First-principles data

Calculations on the reaction C4H7O* + H2 → butanal + H* at a full inhibitor layer of butanal (bound by butanal → C4H7O* + ½ H2; 5.4 per nm²) on bare Pt(111) (1.67 nm² cell) with optB88-vdW//r2SCAN+rVV10 (remark: r2SCAN+rVV10 missed its lab check on layers' densities and losses; a barrierless path may exist; a higher saddle may lie on the way; an unconfirmed saddle) yield a saddle-point energy relative to the isolated reactants of 0.67 eV.